* Ni_Si in IrSi(011) (Si termination, depth 1.5 Å), axes b < a < c: rev-vdW-DF2 Ni z-coordinate relative to the top atoms of the clean slab (positive towards vacuum) -1.59 Å, Ni displacement from the ideal lattice site 0.21 Å, distance from the nickel atom to its nearest silicon neighbor 2.40 Å, distance from the nickel atom to its nearest iridium neighbor 2.51 Å, partial charge on Ni from Bader analysis 0.10 e, maximum displacement of the host atoms 0.30 Å
* Ni_Si defect 2.1 Å beneath the Sc-terminated (010) surface of ScSi, axes c < a < b: rev-vdW-DF2 Ni z-coordinate relative to the top atoms of the clean slab (positive towards vacuum) -1.88 Å, Ni displacement from the ideal lattice site 0.19 Å, distance from the nickel atom to its nearest silicon neighbor 2.34 Å, distance from the nickel atom to its nearest scandium neighbor 2.69 Å, partial charge on Ni from Bader analysis -1.57 e, maximum displacement of the host atoms 0.11 Å
* Ni-doped Rh(111) (one substitutional dopant, site 4.3 Å below the surface): rev-vdW-DF2 Ni z-coordinate relative to the top atoms of the clean slab (positive towards vacuum) -4.36 Å, Ni displacement from the ideal lattice site 0.02 Å, distance from the nickel atom to its nearest rhodium neighbor 2.66 Å, partial charge on Ni from Bader analysis 0.17 e, maximum displacement of the host atoms 0.03 Å
* one Ni atom filling a single Al vacancy 2.1 Å beneath the Al/Co-terminated (110) facet of CoAl: rev-vdW-DF2 (remark: magnetic, but relaxed without spin) Ni z-coordinate relative to the top atoms of the clean slab (positive towards vacuum) -2.14 Å, Ni displacement from the ideal lattice site 0.02 Å, distance from the nickel atom to its nearest cobalt neighbor 2.36 Å, distance from the nickel atom to its nearest aluminum neighbor 2.78 Å, partial charge on Ni from Bader analysis -0.20 e, maximum displacement of the host atoms 0.05 Å